LDA run on Co1 In8 La2 in P4/mmm finished: DOS within ~0.4 eV of EF = 0.510 states/eV per atom
HSE06 run on In2 Se6 Ta3 in R32 (remark: doubtful: this method may have relaxed the cell to another structure than the given one) finished: DOS within ~0.4 eV of EF = 0.255 states/eV per atom
r2SCAN run on TaV5Nb in P-1, at 5 GPa finished: DOS within ~0.4 eV of EF = 1.415 states/eV per atom
r2SCAN+rVV10 run on Co1 Pd1 Si2 Zr1 in F222 finished: DOS within ~0.4 eV of EF = 0.582 states/eV per atom